We ran HSE06 on r²SCAN+rVV10 geometries on Zr-doped 2H-MoSe2 (P63/mmc) with 4.17% of Mo sites substituted (6.7×10²⁰ cm⁻³) (bulk layered material, ordered neutral dopants, lattice constants fixed at pristine r2SCAN+rVV10 values, SOC neglected) (remark: not checked against measurements; its carriers are neither clearly free nor bound; the valence band edge is ill-defined) and found that its calculated mean energy of the impurity band in the gap (above the valence band edge) is 0.10 eV, its calculated bottom of the impurity band in the gap (above the valence band edge) is 0.05 eV, its calculated top of the impurity band in the gap (above the valence band edge) is 0.23 eV, its filling of the impurity band in the gap is 5 %, its share on Zr of the impurity band in the gap is 10 % and its share on Zr's neighbors of the impurity band in the gap is 11 %.

When Al(CH3CH(CH2)CH3)3 adsorbed on Al/Ni-terminated NiAl(110) precovered with 1.2 iPr-dad per nm² (1.64 nm² cell, iPr-dad: 1,4-diisopropyl-1,4-diazabutadiene) is calculated with rev-vdW-DF2 (remark: this method missed its lab check on clean surfaces), the adsorption energy (negative if bound) is -0.87 eV.

When an O atom (bonded to C; O-C 1.14 Å) of intact adsorbed Mo(CO)6 on hexagonal La2O3 with a bare (0001) surface (surface coverage 0.83 nm⁻²) is calculated with r²SCAN+rVV10 (remark: a bond of the surface opens), the height above the adsorbate-free surface's top heavy atom is 5.2 Å.

When the band of the Si-O stretch of OH bonded to Si (mixed with the motion of the slab's own bonds; bend of OH bonded to Si; the higher in wavenumber of 2 such; 2 modes per cell) at the reacting site after the step O-MoCl4* + N2H4 → O-MoCl3(NHNH2)* + HCl (earlier: MoCl5 binds at O-H and loses Cl as HCl) on SiO2(101) (α-cristobalite, 4.9 single silanols/nm²) (1.6 nm² surface cell) is calculated with PBEsol (remark: not checked against measurements; the product may have lower forms), the infrared intensity (per cell, field normal to the surface) is 7.9 km/mol.

When an In atom (bonded to 6 O; to 5 O without the defect; 2.78 Å from the defect) at interstitial H (charge +1; as a hydroxyl; nearest metals Ga at 2.5 Å, Ga at 2.6 Å, In at 2.8 Å, Ga at 2.8 Å and Ga at 2.8 Å) in amorphous oxide of In and Ga in the atomic ratio 1:5 is calculated with HSE06 on r²SCAN geometries (remark: such values missed their lab check, which had only other elements; a learned potential made the glass; includes a lasting rearrangement of the glass), the quadrupole coupling C_Q of ¹¹⁵In is -109 MHz.

We ran HSE06-D3(BJ)//r²SCAN+rVV10 on a neutral In atom on Si's site in 2×1-reconstructed, hydrogen-passivated silicon (001) surface under −3.0% epitaxial strain (cell area 2.22 nm²) (remark: its electronic state is in doubt; its k-points omit Γ, so the gap may be too wide) and found that its calculated gap of the thin slab with its surface states (with In in the third atomic layer (between the dimer rows)) is 0.46 eV, its highest occupied level of the slab (with In in the third atomic layer (between the dimer rows), relative to vacuum) is -5.08 eV, its lowest unoccupied level of the slab (with In in the third atomic layer (between the dimer rows), relative to vacuum) is -4.63 eV, its calculated gap of the thin slab with its surface states (with In in the third atomic layer (under a dimer row)) is 0.47 eV, its highest occupied level of the slab (with In in the third atomic layer (under a dimer row), relative to vacuum) is -5.14 eV and its lowest unoccupied level of the slab (with In in the third atomic layer (under a dimer row), relative to vacuum) is -4.67 eV.

We ran B2GP-PLYP-D3(BJ)//ωB97X-D3(BJ) on the gas-phase dissociation GaMe2(hmds) → GaMe(hmds) + CH3 (hmds: bis(trimethylsilyl)amido) (remark: not checked against measurements) and found that its bond dissociation energy at 0 K is 3.18 eV.

When gaseous InMe(AsH3) (name: (arsine)(methyl)indium) is calculated with G0W0@ωB97X-D3(BJ)//ωB97X-D3(BJ), the binding energy of occupied level 1 (counted from the highest, with levels of like energy grouped) is 7.2 eV.

We ran r2SCAN on an O vacancy near the interface of HfO2/SiO2 on Si(001) (1.7 Å into the amorphous SiO2 from interface 3, the second interface of SiO2 with HfO2, at a site bonded to 2 Si) (remark: one site in one model; shallow levels aren't counted) and found that its stable charge across the gap of Si is 0.00 e.

When an O atom (bonded to Si of the surface; accepting 2 H bonds from N) of reacted O2 (split into O (on Si) and H2NO (with NH2 from the slab, with no bond to the surface)) on β-Si3N4 (10-10) with surface densities of 4.5 nm⁻² for NH2 and 4.5 nm⁻² for NH (surface coverage 0.76 nm⁻²) is calculated with r²SCAN+rVV10 (remark: other products may be lower), the bond length O-Si (to the surface) is 1.62 Å, the shortest hydrogen-bond length from H to its acceptor (accepted from N) is 1.97 Å and the height above the adsorbate-free surface's top heavy atom is -0.1 Å.

We ran HSE06 on rhenium at the cadmium position in CdTe (spin-polarized, total moment 1 μB at charge state +2 and 0 μB at charge state +1) (remark: such barriers missed their lab check, and real ones can be far lower) and found that its classical capture barrier from the configuration-coordinate curves (electron capture at charge +2) is 1.13 eV, its Marcus capture barrier (electron capture at charge +2) is 1.50 eV, its classical capture barrier from the configuration-coordinate curves (hole capture at charge +1) is 0.02 eV and its Marcus capture barrier (hole capture at charge +1) is 0.02 eV.

When the oxidative attack of HO2⁻ on the Si–Si bond of the SiH2(SiH3)–SiH3 cluster model of Si in water (stepwise oxidation mechanism, 4 additional explicit waters, etchant concentration 1 mol/L) is calculated with r²SCAN-D4/SMD//B3LYP-D4 (remark: this method missed its lab check), the Gibbs energy of the reactant complex relative to the separated reactants (25 °C) is 20.5 kJ/mol, the Gibbs energy of the first transition state relative to the separated reactants (Si-O forms, 25 °C) is 35.1 kJ/mol, the Gibbs energy of the intermediate relative to the separated reactants (with the bond whole, 25 °C) is 18.9 kJ/mol, the Gibbs energy of the second transition state relative to the separated reactants (Si-O forms, Si-Si breaks, O-O breaks and H transfer, 25 °C) is 28.8 kJ/mol and the Gibbs energy of the product complex relative to the separated reactants (25 °C) is -482.8 kJ/mol.

We ran LAK on r²SCAN geometries on the O atom (of those within 4 Å) whose 1s level changes most at interstitial H (charge -1) in amorphous Ga2O3 (remark: such values missed their lab check; a learned potential made the glass; some sites aren't minima in HSE06; some sites include a lasting rearrangement of the glass; most sites probably have a lower form) and found that its size of the quadrupole coupling C_Q of ¹⁷O (mean over 33 sites) is 4.41 MHz, its size of the quadrupole coupling C_Q of ¹⁷O (lowest of 33 sites) is 2.02 MHz, its size of the quadrupole coupling C_Q of ¹⁷O (highest of 33 sites) is 6.10 MHz and its scatter (1σ) of the size of the quadrupole coupling C_Q of ¹⁷O (over 33 sites) is 0.99 MHz.

When one Kr atom in amorphous SnO2 (at one cell's lowest site, centred 2 Å from the nearest atom of the undisturbed glass, closest contact Kr to O 2.74 Å, at rest) is calculated with r²SCAN+rVV10 (remark: a learned potential made the glass; bonds of the glass change), the harmonic wavenumber of the guest with the glass held still (highest mode) is 190 cm-1, the harmonic wavenumber of the guest with the glass held still (2nd highest mode) is 110 cm-1 and the harmonic wavenumber of the guest with the glass held still (3rd highest mode) is 80 cm-1.

When Na impurity in TaN (P-6m2) (chemical potentials bounded by the elemental phases or spontaneous vacancy formation, competing compounds not considered) is calculated with r2SCAN (remark: this method missed its lab check; a structure wasn't relaxed in its final electronic state; this route is in doubt), the equilibrium activation energy of diffusion by Ta vacancies, from its most stable site (Ta-rich) is 6.02 eV and the equilibrium activation energy of diffusion by Ta vacancies, from its most stable site (N-rich) is 3.37 eV.

We ran r²SCAN on r²SCAN+rVV10 geometries on the reaction Si-O + H2S → Si-SH + H-O of one molecule with one Si-O bond in a-La2Si2O7 (at one 1.65 Å bond of the attacked SiO4 unit, selected for low transition-state energy, the leaving O bound to 1 Si and 2 La at 96° and 108° from the bond) (remark: the same calculation in r2SCAN+rVV10 missed its lab check on reaction energies; a learned potential made the glass; other bonds change too; the search is unsure in glasses with a metal; the molecule falls apart with no barrier; the attacked bond doesn't fully break) and found that its reaction energy (from the free gas and the empty glass, negative if favourable) is 1.27 eV.

When an extra Co atom in amorphous silicon oxycarbide with 9% C and no H (charge 0, mean over cells) is calculated with r2SCAN (remark: the glass is a bond-switching model), the Bader charge of Co (at the start of migration) is 0.73 e, the net spin moment (at the start of migration) is 2.3 μB, the distance from Co to its nearest atom (at the start of migration) is 1.97 Å and the strain energy of the glass (at the start of migration) is 3.36 eV.

When bismuth at the gallium position in Ga3AlP4 (P-43m) (alloy with an ordered atomic arrangement) is calculated with r²SCAN with HSE06 band edges (remark: a further charge may be stable), the highest stable charge is 2 e and the lowest stable charge is 0.00 e.

When the reaction H2O* → OH* + H* on Ir(111) precovered with 2.5 Me-amd per nm² (1.61 nm² cell, Me-amd: N,N'-dimethylacetamidinate) is calculated with r²SCAN+rVV10//rev-vdW-DF2 (remark: not checked against measurements), the reaction energy (each species adsorbed separately) is 0.12 eV.

We ran r2SCAN on titanium at the hafnium position neighboring aluminum at the zirconium position in HfZrO4 (Pc) (ordered alloy, lowest-energy configuration for each charge state) (remark: the pair may not be bound; not checked against measurements) and found that its relaxation volume (charge -3, Fermi level at the valence band top) is 2.3 Å³ and its relaxation volume (charge -3, Fermi level at the conduction band bottom) is -4.0 Å³.

When the P-4m2 phase of InAlP2 with carbon substituted for 6.25% of its aluminum atoms (6.8×10²⁰ dopants per cm³) (ordered alloy, neutral dopant supercell, cell not relaxed after doping (undoped r2SCAN lattice), m site, no spin-orbit) is calculated with LAK on r²SCAN geometries (remark: not checked against measurements; another form is close in energy, and other methods may prefer it), the calculated mean energy of the second-lowest majority-spin impurity band in the gap (above the valence band edge) is 2.03 eV, the calculated bottom of the second-lowest majority-spin impurity band in the gap (above the valence band edge) is 1.85 eV, the calculated top of the second-lowest majority-spin impurity band in the gap (above the valence band edge) is 2.16 eV, the filling of the second-lowest majority-spin impurity band in the gap is 0.0 %, the share on C of the second-lowest majority-spin impurity band in the gap is 13 % and the share on C's neighbors of the second-lowest majority-spin impurity band in the gap is 30 %.

When the recoil ejection of SiH2F from the surface of Si(110), with one H on each top Si atom, then modified (added HF: 3.2 per nm²) (kick along the outward normal to the group SiH2F as a whole, which has 1 Si-Si bond to the surface and whose Si lies 0.95 Å below the highest atom, 1.25 nm² cell at 0 K, one trajectory after a recoil of 5.3 eV) is calculated with r²SCAN molecular dynamics, the largest displacement in the slab (as the SiH2F comes clear) is 1.84 Å.

We ran r²SCAN+rVV10//rev-vdW-DF2 on RuCl4 on CO-precovered Ru(0001) (7.9 CO/nm²) (supercell area of 1.02 nm²) (remark: the same calculation in rev-vdW-DF2 missed its lab check on clean surfaces; may be bound too weakly, as this method favours another spin) and found that its adsorption energy (negative if bound) is -4.63 eV.

We ran r²SCAN on HSE06 geometries on germanium at the aluminum position neighboring germanium at the aluminum position in alpha-Al2O3 (charge -1, spin 1/2, about C1 symmetry, nucleus: O with 3 Al at 1.82 to 1.94 Å and 1 Ge at 2.04 Å, 2.04 Å from the atom with the most spin) (remark: this charge is never the stable one) and found that its quadrupole coupling eQVzz/h of ¹⁷O is 2.15 MHz and its net spin on the atom (in its Voronoi cell) is 0.157 electrons.